Calculated properties

## alpha-cristobalite SiO2 (101) surface carrying 4.9 × 10¹⁴ single silanols/cm², band of the Si-O stretch of O bonded to Ru and Si (one mode per cell) at the reacting site after the step O-H* + RuCp2 → O-Ru(C5H5)* + CpH, 1.6 nm² per periodic cell
r2SCAN+rVV10 results
remark: such values missed their lab check in r2SCAN+rVV10; the product may have lower forms
ω_harm: 1016 cm^-1
harmonic wavenumber ν̃ of the deuterated analogue (D instead of H): 1014 cm^-1